{"formula": "MoPd3Se8", "sg": "R-3", "xc": "HSE06 hybrid DFT", "remark": "doubtful: a missing or small moment may come from starting with too little spin, or none", "mean atomic volume [Å3/atom]": 19.5}
{"formula": "MoPt₂W", "sg": "C2/m", "xc": "PET-OMAD-S (machine-learned potential)", "mean atomic volume [Å3/atom]": 15.0}
{"formula": "Ni₃Rh", "sg": "P6₃/mmc", "xc": "SevenNet-l3i5 (machine-learned potential)", "mean atomic volume [Å3/atom]": 11.8}
{"formula": "In₂LaPd₄", "sg": "I4/mmm", "xc": "r2SCAN meta-GGA", "mean atomic volume [Å3/atom]": 19.3}